r2SCAN+rVV10 gives ordered Sr1.5Ca0.5Ni (space group #12) a ΔHf of 0.01 eV/atom. r²SCAN gives TaPt3Zn2 (space group P4/mmm) an elastic constant C11 of 366 GPa, an elastic constant C12 of 113 GPa, an elastic constant C13 of 172 GPa, an elastic constant C33 of 264 GPa, an elastic constant C44 of 103 GPa and an elastic constant C66 of 63.9 GPa. r2SCAN+U predicts that Rb3NiNp2O9 (space group #164) has a calculated band gap of 0.00 eV. r²SCAN gives LaPd4Sb (space group #65) an abs. cross section per particle volume (small sphere in water, 400–700 nm) of 22 μm²/μm³ and an abs. cross section per particle volume (small sphere in water, 700–1350 nm) of 5.5 μm²/μm³. r2SCAN+rVV10 predicts that Ge(SO4)2 (space group #12) has an electron effective mass of 0.87 m_0. r²SCAN gives Ca4In3 (space group #166) a ⟨q_Bader⟩(Ca) of 1.29 e and a ⟨q_Bader⟩(In) of -1.72 e. r²SCAN predicts that Dy3Ni6Ga2 (space group #229) has a CIE L* of 85, a CIE a* of -3, a b* coordinate in CIELAB colour space of 13 and a C* (CIELAB color) of 13. r2SCAN+rVV10 shifted to the HSE06 gap gives BiInS3 (space group #11) a calculated blueshift of the absorption onset from the bandgap of 0.39 eV, a direct absorption edge (α = 10 μm⁻¹) of 2.70 eV, a direct contribution to the absorption coefficient at 589 nm of 0.00 per μm and a η_max of an ideal 0.5 μm thick solar cell (direct transitions only) of 13.5 %. r2SCAN+U gives VO2(B) (space group C2/m) a ρλ along the worst axis of 846 ×10⁻¹⁶ Ω m² and a degree of transport spin polarisation of 100 %. r2SCAN+U gives delafossite AgFeO2 (space group R-3m) an occupation n_4d per Ag atom of 9.7, an occupied Ag 4d band center relative to the valence band maximum of -3.27 eV, an occupation n_3d per Fe atom of 5.6, an occupied Fe 3d band center relative to the valence band maximum of -6.26 eV, an occupation n_2p per O atom of 5.2 and an occupied O 2p band center relative to the valence band maximum of -3.52 eV. r2SCAN+rVV10 gives BaGeSe2 (space group Pmc21) an electric field gradient Vzz at Ba of -6.34 ×10²¹ V/m², a ηQ(Ba) of 0.06, a magnitude of e²qQ/h at the Ba site of 36.2 MHz, a maximum barium nuclear quadrupole resonance (NQR) frequency of 18.1 MHz, an electric field gradient Vzz at Ge of -14.4 ×10²¹ V/m² and a ηQ(Ge) of 0.07. r2SCAN+rVV10 gives Ca6ZrSe8 (space group #225) an electric field gradient Vzz at Ca of 0.47 ×10²¹ V/m², a ηQ(Ca) of 0.12, a magnitude of e²qQ/h at the Ca site of 0.466 MHz, a maximum calcium nuclear quadrupole resonance (NQR) frequency of 0.100 MHz and an electric field gradient Vzz at Zr of 0.00 ×10²¹ V/m². r²SCAN predicts that Cr4RuPd (space group #216) has a minimum Cr–Cr interatomic distance of 2.32 Å, a minimum chromium–palladium bond distance d_min of 2.76 Å and a minimum chromium–ruthenium bond distance d_min of 2.76 Å. r2SCAN+rVV10 gives CsNaThBr6 (space group #163) a ΔHf of -1.94 eV/atom. HSE06 predicts that Zr5N6 (space group C2/m) has a calculated band gap of 0.00 eV. GW (G0W0@r2SCAN) predicts that chalcopyrite BeSnAs2 (space group I-42d) has a calculated minimum vertical gap between the valence and conduction bands of 1.74 eV, a Z_VBM of 0.78, a QP renormalization factor Z_CBM of 0.79, a calculated band gap with SOC of 1.41 eV and a calculated direct band gap with SOC of 1.63 eV. r2SCAN+U gives AgCoScF6 (space group P-31c) a conduction-band density-of-states effective mass of 0.48 m_0, an effective conduction band density of states (300 K) of 8.3e+18 cm⁻³, an energy separation to the next conduction band of the same spin of 1.04 eV, an absolute energy difference between the majority- and minority-spin conduction band edges of 0.12 eV, a mh of 9.7 m_0 and a hole DOS effective mass of 11 m_0. r2SCAN+rVV10 gives CsNpBr6 (space group R-3m) an energy offset ΔE to the next same-spin valence band of 0.23 eV. r²SCAN predicts that Er2Ni12As7 (space group #174) has an occupied As 4p band center relative to the Fermi level of -5.09 eV. r2SCAN+rVV10 predicts that C8H12N2NiO4S2 (space group #4) has a calculated band gap of 2.97 eV. r²SCAN predicts that NbFe8Al3 (space group #156) has a calculated band gap of 0.00 eV. r2SCAN+rVV10 predicts that CuS2O5 (space group #15) has a ⟨q_Bader⟩(Cu) of 1.24 e, a ⟨q_Bader⟩(S) of 2.57 e and a ⟨q_Bader⟩(O) of -1.28 e. r2SCAN+rVV10 shifted to the HSE06 gap gives HgIn5Br6 (space group #12) a refractive index extrapolated to infinite wavelength of 3.52, an ε_inf of 12.4, a refractive index n (λ = 589 nm) of 2.78, an optical anisotropy Δn in the long-wavelength limit of 1.680, an optical anisotropy Δn (589 nm) of 1.028 and a direct absorption edge (α = 1 μm⁻¹) of 0.66 eV. r2SCAN+U+rVV10 gives VOBr2 (space group #71) an electric field gradient Vzz at V of -9.72 ×10²¹ V/m², a ηQ(V) of 0.04, a magnitude of e²qQ/h at the V site of 12.2 MHz, a maximum vanadium nuclear quadrupole resonance (NQR) frequency of 2.62 MHz, an electric field gradient Vzz at O of -0.75 ×10²¹ V/m² and a ηQ(O) of 0.07. r2SCAN+rVV10 predicts that CuI (space group P3m1) has a ΔHf of -0.18 eV/atom. When CuI (F-43m) is measured, the formation enthalpy is -67.8 kJ/mol (298.15 K). r2SCAN+rVV10 predicts that In2TeSe4 (space group #87) has a me* in the ab plane of 0.24 m_0 and a c-axis electron effective mass of 0.25 m_0. r²SCAN gives LaPt2Ga (space group #62) a calculated band gap with SOC of 0.00 eV. r²SCAN gives La2GaSn (space group #38) a ΔHf of -0.83 eV/atom. r2SCAN+rVV10 predicts that K2CaZr(C2O4)4·8H2O (space group I-4) has a me* in the ab plane of 13 m_0 and a c-axis electron effective mass of 18 m_0. HSE06 predicts that NaMn2CrCl8 (space group P2/m) has a max. abs. magnetic moment per Mn atom (within atomic spheres) of 4.47 Bohr magnetons and a max. abs. magnetic moment per Cr atom (within atomic spheres) of 2.84 Bohr magnetons. r²SCAN gives Y2MnS4 (space group #36) a pressure coefficient of the band gap dE_g/dP of -67.5 meV/GPa, a calculated volumetric deformation potential of the energy gap of 5.09 eV, a calculated direct band gap deformation potential ∂Eg,dir/∂ln V of 4.89 eV, a logarithmic volume derivative of the magnetic moment of 0.12 and a B of 75.4 GPa. r²SCAN predicts that MgNi3Sn2 (space group #191) has an imaginary part of the dielectric constant due to interband transitions at 0.5 eV of 40, an imaginary part of the dielectric constant due to interband transitions at 0.75 eV of 34, an imaginary part of the dielectric constant due to interband transitions at 1 eV of 35, an imaginary part of the dielectric constant due to interband transitions at 1.25 eV of 34, an imaginary part of the dielectric constant due to interband transitions at 1.5 eV of 19 and an imaginary part of the dielectric constant due to interband transitions at 2 eV of 12.